First-principles data

We ran r2SCAN+rVV10 and r2SCAN on indium(II) telluride (space group #187) and found that its frequency of the strongest IR mode is 144 cm⁻¹, its band strength A of the most intense IR absorption is 145 km/mol, its total IR intensity is 192 km/mol and its highest LO frequency of the IR-active modes is 167 cm⁻¹.

When Ba2LaInS5 (space group #36) is calculated with r2SCAN+rVV10 and r2SCAN, the frequency of the strongest IR mode is 186 cm⁻¹, the band strength A of the most intense IR absorption is 728 km/mol, the total IR intensity is 3619 km/mol and the highest LO frequency of the IR-active modes is 351 cm⁻¹.

When chalcopyrite zinc germanium diarsenide is calculated with DFT (r2SCAN), the frequency of the strongest IR mode is 272 cm⁻¹, the band strength A of the most intense IR absorption is 277 km/mol, the total IR intensity is 537 km/mol and the highest LO frequency of the IR-active modes is 283 cm⁻¹.

When LiPdGaF6 (space group #163) is calculated with r2SCAN and HSE06, the frequency of the strongest IR mode is 412 cm⁻¹, the band strength A of the most intense IR absorption is 549 km/mol, the total IR intensity is 2543 km/mol and the highest LO frequency of the IR-active modes is 594 cm⁻¹.

We ran r2SCAN+rVV10 and r2SCAN on Ga2AlAsSe3 (space group #8) and found that its frequency of the strongest IR mode is 281 cm⁻¹, its band strength A of the most intense IR absorption is 325 km/mol, its total IR intensity is 1707 km/mol and its highest LO frequency of the IR-active modes is 431 cm⁻¹.

When HgCdTe2 (space group #8) is calculated with r2SCAN+rVV10 and r2SCAN, the frequency of the strongest IR mode is 123 cm⁻¹, the band strength A of the most intense IR absorption is 135 km/mol, the total IR intensity is 564 km/mol and the highest LO frequency of the IR-active modes is 158 cm⁻¹.

When Be2Sn2AsP3 (space group #5) is calculated with DFT (r2SCAN), the frequency of the strongest IR mode is 562 cm⁻¹, the band strength A of the most intense IR absorption is 651 km/mol, the total IR intensity is 2432 km/mol and the highest LO frequency of the IR-active modes is 581 cm⁻¹.

When Ca3GeO (space group Pnma) is calculated with DFT (r2SCAN), the frequency of the strongest IR mode is 335 cm⁻¹, the band strength A of the most intense IR absorption is 716 km/mol, the total IR intensity is 3643 km/mol and the highest LO frequency of the IR-active modes is 429 cm⁻¹.